KTaO3 (space group Pm-3m), (100) surface; DFT-PBEsol (remark: may be polar); γ_surf 1.4 J m⁻²
Rb5Zr4F21 (space group P21), (110) surface; r²SCAN+rVV10; γ_surf 0.4 J m⁻²
BaCrS3 (space group Immm), (100) surface; DFT-r2SCAN; γ_surf 0.2 J m⁻²
V₃SnSb₂ (space group P2₁/m), (111̄) face; DFT-r2SCAN; γ_surf 0.8 J m⁻²